First-principles data

Q: What does DD-r2SCAN give for a defect pair of substitutional S on the O site and substitutional Y on the Hf site (SO–YHf) in monoclinic HfO₂ (in its lowest form at each charge) (remark: not checked against measurements)?
A: The relaxation volume (charge +3, Fermi level at the valence band top) is 17.7 Å³, the relaxation volume (charge +3, Fermi level at the conduction band bottom) is 21.5 Å³, the slope of the formation energy with tensile biaxial strain in the (001) plane (charge +3, Fermi level at the valence band top) is -315 meV/% and the slope of the formation energy with tensile strain under uniaxial stress along [100] (charge +3, Fermi level at the valence band top) is -154 meV/%.

Q: What does HSE06 give for substitutional Se on the O site (SeO) in ZnO (in its lowest form at each charge) (remark: not checked against measurements)?
A: The relaxation volume (charge +1, Fermi level at the valence band top) is 17.4 Å³, the relaxation volume (charge +1, Fermi level at the conduction band bottom) is 20.0 Å³, the slope of the formation energy with tensile biaxial strain in the (001) plane (charge +1, Fermi level at the valence band top) is -232 meV/% and the slope of the formation energy with tensile strain under uniaxial stress along [100] (charge +1, Fermi level at the valence band top) is -65 meV/%.